{"compound": "BaAg2VS4", "space_group": "I222", "system": "(010) facet, 3.5-Å-thick slab", "method": "hybrid DFT (HSE06)", "ionization potential [eV]": 5.97}
{"compound": "Hf2SSe3", "space_group": "P2/m", "system": "2D slab, layer count 2", "method": "MS-PBEl", "ionization potential [eV]": 5.72}
{"compound": "InGa3Se4", "system": "2D slab", "method": "DFT-LDA", "remark": "doubtful", "ionization potential [eV]": 5.84}
{"compound": "Ti3Te4", "system": "(110) film, about 7 Å thick", "method": "TASK", "ionization potential [eV]": 4.15}